At the CCSD(T)//ωB97X-D3(BJ) level, the gas-phase dissociative electron attachment e⁻ + BH(OMe) → BH⁻ + OCH3 (remark: not checked against measurements) shows a thermochemical threshold energy at 0 K of 4.89 eV.